Calculated properties

crystal, system, functional, remark, result
"m-HfO2 (111) slab in vacuum (P21/c, 6 cation layers)", "bare surfaces, 1 Ti at Hf sites per 49 Å² cell, dopants in the central layers, away from both surfaces", one-shot HSE06 on r2SCAN+rVV10 orbitals and geometries, not checked against measurements, solution energy (taking up rutile TiO2 and giving off monoclinic HfO2) 0.356 eV per Ti
"slab model of the orthorhombic Pca21 ZrO2 (010) surface (free-standing, 6 cation layers)", "polar c axis, 2×1 lateral cell of 54 Å², no passivation, 1 substitutional Ti on Zr in the central layers", r2SCAN on r2SCAN+rVV10 geometries, not checked against measurements, solution energy (taking up rutile TiO2 and giving off monoclinic ZrO2) -0.021 eV per Ti; magnitude of the change on doping in the vacuum-level step 0.19 eV